Simulation summary

## Ca2AuO2Br (R-3m), neutral Au-on-Br antisite, 24-atom cell
GW (G0W0 from PBEsol) results
computed maximum gap around the Fermi energy: 4.095 eV
computed energy gap between occupied and unoccupied states: 4.095 eV